Calculated properties

1. orthorhombic ordered CeSi<sub>0.5</sub>Ge<sub>0.5</sub> (100) surface (space group Pmn2<sub>1</sub>), 3.9-Å-thick slab: DFT (LDA) average nearest-neighbor distance 2.682 Å, slab thickness between the outermost nuclei 1.986 Å, min. internuclear distance 2.419 Å
2. Hf<sub>3</sub>Se<sub>5</sub>S, two-dimensional (2D) nanosheet: DFT (LDA) (remark: doubtful: it includes the strain energy of another functional's geometry) ΔE<sub>mix</sub> vs. isostructural 2D HfS<sub>2</sub> and 2D HfSe<sub>2</sub> -1.681 meV per atom
3. GaB2As3 (space group Imm2), (100) surface, 3.6 Å film: DFT-r2SCAN surface energy γ 0.72 J/m^2
4. monoclinic Ti<sub>2</sub>CSi (100) surface (space group P2<sub>1</sub>/m), 4.7-Å-thick slab: DFT-PBE density of states within about 0.2 eV of the Fermi energy 0.538 states/eV per atom
5. In2GaAlO6 (space group Cm), neutral O vacancy (site 1 of 6), 30-atom cell, from the pure elements: DFT (LDA) (remark: doubtful: it includes the strain energy of another functional's geometry) E<sub>f</sub> 4.61 eV
6. sudburyite (palladium antimonide), (11-20) surface, 4.1-Å-thick slab: DFT-PBEsol (remark: doubtful) density of states within about 0.2 eV of the Fermi energy 0.472 states/eV per atom
7. AuIn2 (space group Fm-3m), neutral H interstitial, 24-atom cell: DFT-PBEsol density of states within about 0.4 eV of the Fermi energy 0.304 states/eV per atom
8. CuAgBr2 (space group R3m): PET-OMat-S (machine-learned potential) cell volume per atom 26.8 Å³ per atom
9. zinc-blende Sn<sub>0.5</sub>Ge<sub>0.5</sub> (110) surface, H-terminated 4.4 Å slab: RPBE ionization energy 4.85 eV
10. ferroelectric lithium tantalate (space group R3c): DFT-r2SCAN (remark: doubtful: it includes the strain energy of another functional's geometry) ΔH<sub>f</sub> -2.93 eV/atom; vs measured: formation enthalpy = -1419.2 kJ/mol, or -2.9418 eV/atom (hexagonal, 298 K)
11. triclinic Li<sub>2</sub>CuMoWO<sub>8</sub> (space group P1): DFT-PBE net magnetic moment μ 0.08 μB/atom
12. tetragonal Mg<sub>2</sub>Zn (101) surface (space group I4/mmm), 15.5-Å-thick slab: DFT-PBE (remark: doubtful) density of states within about 0.2 eV of the Fermi energy 0.436 states/eV per atom